compound & case & functional & remark & reaction energy of the ligand's uptake [eV] \\
\hline
YF3 (010) surface & reaction Y(Me2amd)* + F* + H(Me2amd)(g) → Y(Me2amd)2* + HF(g) (Me2amd = N,N'-dimethylacetamidinate) at a top Y atom (originally bonded to 8 F), periodic surface cell, 1.66 nm² in area & r2SCAN+rVV10 & not checked against measurements; a state may be metastable & 0.81 \\
β-ZrF4(-111) surface & reaction Zr* + F* + C2H6(g) → Zr(C2H5)* + HF(g) at a top Zr atom (originally bonded to 6 F), periodic surface cell, 1.80 nm² in area & r2SCAN+rVV10 & not checked against measurements & 2.36 \\
clean bixbyite In2O3(111) & reaction InCl3(THF)* + THF(g) → InCl3(THF)2* at a top In atom (originally bonded to 5 O), periodic surface cell, 1.78 nm² in area & ωB97M-V//r2SCAN+rVV10 & not checked against measurements; a state may be metastable & -0.65 \\
F-terminated m-HfO2(-111) (18.3 F nm⁻²) & reaction Hf* + F* + HCOOH(g) → Hf(HCOO)* + HF(g) at a top Hf atom (originally bonded to already come out onto the surface, 6.3 Å from its site, and has 6 F), rebuilt surface structure, A_cell = 1.31 nm² & ωB97M-V//r2SCAN+rVV10 & not checked against measurements; the surface has many rebuilt forms, and lower ones may exist; the surface is metastable, as it has a lower form & -0.11 \\
amorphous-phase AlF3 & reaction Al(acac)2* + F* + Sn(acac)2(g) → Al(acac)3* + SnF(acac)(g) at a top Al atom (originally bonded to 5 F), periodic surface cell, 1.39 nm² in area & r2SCAN+rVV10 & not checked against measurements; a state may be metastable; crowded by its periodic images; one site of one small amorphous model & 0.54 \\
F-terminated m-HfO2(-111) (18.3 F nm⁻²) & reaction Hf(OCH3)* + F* + Si(CH3)3(OCH3)(g) → Hf(OCH3)2* + SiF(CH3)3(g) at a top Hf atom (originally bonded to already come out onto the surface, 6.3 Å from its site, and has 6 F), rebuilt surface structure, A_cell = 1.31 nm² & ωB97M-V//r2SCAN+rVV10 & not checked against measurements; includes a rearrangement of the surface; the surface has many rebuilt forms, and lower ones may exist; the surface is metastable, as it has a lower form & -0.38 \\
amorphous-phase HfF4 & reaction HfBr* + F* + SiBr4(g) → HfBr2* + SiFBr3(g) at a top Hf atom (originally bonded to 6 F), periodic surface cell, 1.39 nm² in area & r2SCAN+rVV10 & not checked against measurements; one site of one small amorphous model & -0.28 \\
fluorinated α-Al2O3(0001) with 15.3 F/nm² & reaction Al(NMe2)* + F* + HNMe2(g) → Al(NMe2)2* + HF(g) at a top Al atom (originally bonded to 3 O and 3 F), periodic surface cell, 1.37 nm² in area & RPBE//r2SCAN+rVV10 & not checked against measurements; a state may be metastable & 1.95 \\
clean bixbyite Y2O3(111) & reaction YCl3* + PMe3(g) → YCl3(PMe3)* at a top Y atom (originally bonded to 5 O), periodic surface cell, 1.94 nm² in area & ωB97M-V//r2SCAN+rVV10 & not checked against measurements; a state may be metastable & -1.02 \\
LaF3 (0001) surface & reaction La* + F* + Sn(acac)2(g) → La(acac)* + SnF(acac)(g) at a top La atom (originally bonded to 9 F), periodic surface cell, 1.33 nm² in area & HSE06-D3(BJ)//r2SCAN+rVV10 & not checked against measurements & -0.38 \\
β-ZrF4(100) surface & reaction ZrCl3* + F* + SiCl4(g) → ZrCl4* + SiFCl3(g) at a top Zr atom (originally bonded to 6 F), periodic surface cell, 1.54 nm² in area & HSE06-D3(BJ)//r2SCAN+rVV10 & not checked against measurements; a state may be metastable & 0.24 \\
CoCl2 (10-14) surface & reaction Co* + Cl* + HCOOH(g) → Co(HCOO)* + HCl(g) at a top Co atom (originally bonded to 5 Cl), periodic surface cell, 1.49 nm² in area & RPBE//r2SCAN+rVV10 & not checked against measurements & 0.54 \\
surface-fluorinated wurtzite ZnO(10-10), θ(F) = 11.9 nm⁻² & reaction ZnI* + F* + SiI4(g) → ZnI2* + SiFI3(g) at a top Zn atom (originally bonded to 4 F and 1 O), periodic surface cell, 1.34 nm² in area & RPBE//r2SCAN+rVV10 & not checked against measurements; a state may be metastable; the surface is metastable, as it has a lower form & -0.56 \\
β-Si3N4(0001) with 6.0 F and 6.0 NH per nm² & reaction Si* + F* + SiI4(g) → SiI* + SiFI3(g) at a top Si atom (originally bonded to 3 N and 1 F), 1.50 nm² cell & HSE06-D3(BJ)//r2SCAN+rVV10 & not checked against measurements & 0.21 \\
sixfold-coordinated site on ScF3(100) & reaction Sc* + F* + CH4(g) → Sc(CH3)* + HF(g) at a top Sc atom (originally bonded to 6 F), periodic surface cell, 1.62 nm² in area & r2SCAN+rVV10 & not checked against measurements & 2.71 \\
NiCl2 (10-14) surface & reaction Ni(N2H4)* + N2H4(g) → Ni(N2H4)2* at a top Ni atom (originally bonded to 5 Cl), periodic surface cell, 1.44 nm² in area & ωB97M-V//r2SCAN+rVV10 & not checked against measurements & -1.72 \\
Cu(111) with an adatom & reaction Cu(CH3COO)* + CH3COOH(g) → Cu(CH3COO)2* + 0.5 H2(g) at the added Cu atom (originally bonded to 3 Cu), 1.37 nm² cell & r2SCAN+rVV10 & not checked against measurements & -0.93 \\
MgCl2 (10-14) surface & reaction MgBr* + Cl* + HBr(g) → MgBr2* + HCl(g) at a top Mg atom (originally bonded to 5 Cl), periodic surface cell, 1.56 nm² in area & HSE06-D3(BJ)//r2SCAN+rVV10 & not checked against measurements & -0.07 \\
a-SiO2 surface, F surface density 4.1 nm⁻² & reaction Si* + F* + Al(CH3)3(g) → Si(CH3)* + AlF(CH3)2(g) at a top Si atom (originally bonded to 3 O and 1 F), periodic surface cell, 1.45 nm² in area & r2SCAN+rVV10 & not checked against measurements; one patch of a glass that a learned potential made & -0.69 \\
fluorinated β-Ga2O3(010), with 11.6 F per nm² & reaction Ga(C2H5)* + F* + C2H6(g) → Ga(C2H5)2* + HF(g) at a top Ga atom (originally bonded to 3 F and 2 O), 1.37 nm² cell & rev-vdW-DF2//r2SCAN+rVV10 & not checked against measurements; a state may be metastable; the surface is metastable, as it has a lower form & 1.87 \\
SnF4(001) & reaction Sn* + TMEDA(g) → Sn(TMEDA)* (TMEDA = tetramethylethylenediamine) at a top Sn atom (originally bonded to 6 F), 1.65 nm² cell & rev-vdW-DF2//r2SCAN+rVV10 & not checked against measurements & -2.13 \\
LiF (100) surface & reaction Li* + F* + Si(CH3)3(OCH3)(g) → Li(OCH3)* + SiF(CH3)3(g) at a top Li atom (originally bonded to 5 F), periodic surface cell, 1.18 nm² in area & HSE06-D3(BJ)//r2SCAN+rVV10 & not checked against measurements & 0.38 \\
InF3 (01-12) surface & reaction In(C2H5)* + F* + Zn(C2H5)2(g) → In(C2H5)2* + ZnF(C2H5)(g) at a top In atom (originally bonded to 6 F), periodic surface cell, 1.17 nm² in area & r2SCAN+rVV10 & not checked against measurements; a state may be metastable & 0.90 \\
pristine α-Fe2O3(01-12) & reaction Fe* + HCOOH(g) → Fe(HCOO)* + H* (on O) at a top Fe atom (originally bonded to 5 O), periodic surface cell, 1.35 nm² in area & rev-vdW-DF2//r2SCAN+rVV10 & not checked against measurements & -1.63 \\